scalar-relativistic r²SCAN predicts that the isolated neutral Cl–La diatomic system (pair potential normalized to the Coulomb repulsion of the bare nuclei, lowest electronic state obtained) (remark: not checked against measurements) has a screening function at r = 0.25 Å of 0.176, a screening function at r = 0.3 Å of 0.138, a screening function at r = 0.35 Å of 0.109, a screening function at r = 0.4 Å of 0.0871, a screening function at r = 0.45 Å of 0.0712 and a screening function at r = 0.5 Å of 0.0590. scalar-relativistic r²SCAN gives the Zr + Zr system (two neutral atoms in free space) (pair potential normalized to the Coulomb repulsion of the bare nuclei, lowest electronic state obtained) (remark: not checked against measurements) a screening function at r = 0.8 Å of 0.0171 and a screening function at r = 0.9 Å of 0.0121. scalar-relativistic r²SCAN predicts that the isolated neutral N–Bi diatomic system (pair potential normalized to the Coulomb repulsion of the bare nuclei, lowest electronic state obtained) (remark: not checked against measurements; lacks spin-orbit coupling, which matters here) has a screening function at r = 0.8 Å of 0.0185, a screening function at r = 0.9 Å of 0.0131, a screening function at r = 1 Å of 0.00927, a screening function at r = 1.1 Å of 0.00639, a screening function at r = 1.2 Å of 0.00416 and a screening function at r = 1.3 Å of 0.00253. scalar-relativistic r²SCAN gives the isolated neutral Kr–Tc diatomic system (pair potential normalized to the Coulomb repulsion of the bare nuclei, lowest electronic state obtained) (remark: not checked against measurements; r2SCAN's free Tc atom has a configuration that isn't the lowest in CCSD(T)) a screening function at r = 2.8 Å of 2.31e-05 and a screening function at r = 3 Å of 1.06e-05. scalar-relativistic r²SCAN predicts that an isolated pair of neutral O and Zn atoms (lowest electronic state found, the interaction energy over the bare nuclei's repulsion) (remark: not checked against measurements) has a screening function at r = 0.9 Å of 0.0131, a screening function at r = 1 Å of 0.00835, a screening function at r = 1.1 Å of 0.00497, a screening function at r = 1.2 Å of 0.00264, a screening function at r = 1.3 Å of 0.00110 and a screening function at r = 1.4 Å of 0.000132. scalar-relativistic r²SCAN gives the isolated neutral O–Sr diatomic system (pair potential normalized to the Coulomb repulsion of the bare nuclei, lowest electronic state obtained) (remark: not checked against measurements) a screening function at r = 0.15 Å of 0.345, a screening function at r = 0.2 Å of 0.269, a screening function at r = 0.25 Å of 0.216, a screening function at r = 0.3 Å of 0.171, a screening function at r = 0.35 Å of 0.136 and a screening function at r = 0.4 Å of 0.109. scalar-relativistic r²SCAN gives an isolated pair of neutral Sr and Ru atoms (lowest electronic state found, the interaction energy over the bare nuclei's repulsion) (remark: not checked against measurements; the basis may hold a barely bound electron too tightly) a screening function at r = 0.4 Å of 0.0807. scalar-relativistic r²SCAN predicts that the isolated neutral Ni–Nb diatomic system (pair potential normalized to the Coulomb repulsion of the bare nuclei, lowest electronic state obtained) (remark: not checked against measurements) has a screening function at r = 0.6 Å of 0.0365, a screening function at r = 0.7 Å of 0.0228, a screening function at r = 0.8 Å of 0.0146, a screening function at r = 0.9 Å of 0.00954, a screening function at r = 1 Å of 0.00633 and a screening function at r = 1.1 Å of 0.00416.